Simulation summary

AlIn [#123], (101) surface, 7.7 Å thick film by LDA -> calculated band-gap energy 0.00 eV
AgBaO2 [#63], (001) surface, 4.4 Å thick film by PET-OMAD-S (machine-learned potential) -> surface formation energy 0.77 J/m^2
BiSbSeTe2 [#160], sheet, layer count 1 by PBE+D3(BJ) -> cleavage energy Ecl 0.44 J/m^2
AlCu [R-3m], (11-20) surface, 9.7 Å film by LDA -> electron work function 4.31 eV